Q: What does HISS give for interstitial oxygen near the HfO2/Ge(001) heterointerface (0.5 Å into the Ge from interface 1, the upper (001) face of Ge against HfO2, bonded to 2 Ge at charge +2, bonded to 1 Ge + 1 Hf at charge -2) (remark: one site in one model; includes a wider rearrangement of the stack; not converged with the cell's size; the same calculation in HSE06 missed its lab check)?
A: The effective correlation energy U (charge +1) is -0.81 eV.

Q: What does r2SCAN+rVV10 give for a surface O atom (bonded to H and 2 La, and to Al of the adsorbate; donating an H bond to O; 0.2 Å above the adsorbate-free surface's top heavy atom) beside the adsorbed product of the step O-H* + AlMe2Cl → O-AlMeCl* + CH4 on hydroxyl-terminated hexagonal La2O3(0001) with a surface OH density of 10.0 nm⁻² (coverage 0.83 per nm²) (remark: one of several forms of this termination; the surface is metastable, as it has a lower form; the product may have lower forms)?
A: The bond length O-H is 0.98 Å, the shortest bond length O-La is 2.60 Å, the longest bond length O-La is 2.83 Å, the bond length O-Al (to the adsorbate) is 1.79 Å and the hydrogen-bond length from H to its acceptor (donated to O) is 1.86 Å.